calcium orthosilicate (Pbam, no. 55) by vdW-DF-cx -> enthalpy of formation -3.15 eV/atom [lab value: Ca2SiO4 (monoclinic, P21/c): formation enthalpy -2308 kJ/mol, or -3.417 eV/atom]